| Compound | Symmetry | Case | Theory | Remark | Dilute-limit defect resistivity per at.% [μΩ cm per at.%] |
|---|---|---|---|---|---|
| Al3Sc (scandium trialuminide) | #221 | Ar_Al | LAK + defect scattering theory | not checked against measurements | 24.4 |